Simulation summary

| compound | symmetry | method | Ti 3d PDOS per atom integrated over occupied states | Ti 3d-band center vs. VBM (occupied states) [eV] | Sn 5s PDOS per atom integrated over occupied states | Sn 5s-band center vs. VBM (occupied states) [eV] | Sn 5p PDOS per atom integrated over occupied states | Sn 5p-band center vs. VBM (occupied states) [eV] |
|---|---|---|---|---|---|---|---|---|
| rhombohedral MgTiSnP₃O₁₂ | R3c | r2SCAN+U | 2.1 | -3.48 | 0.6 | -11.12 | 0.9 | -8.47 |